Calculated properties

DFT-LDA run on SnSi5 (C2/m, No. 12), (100) biaxial strain, ε = +3% finished: mean in-plane stress (negative in compression) = 5.040 GPa
DFT-LDA run on NbMoN2 (P-3m1, No. 164) (remark: doubtful: it includes the strain energy of another functional's geometry) finished: formation energy per atom = -1.12 eV atom⁻¹
HSE06@PBE run on Nb2O5 (I4/mmm, No. 139) finished: computed electronic band gap = 2.92 eV [experiment: Nb2O5 (phase not stated): band gap = 3.4 eV (approximate)]
DFT-LDA run on low quartz (SiO2) (remark: doubtful: it includes the strain energy of another functional's geometry) finished: formation energy per atom = -3.15 eV atom⁻¹ [experiment: formation enthalpy = -910.94 kJ/mol (alpha quartz)]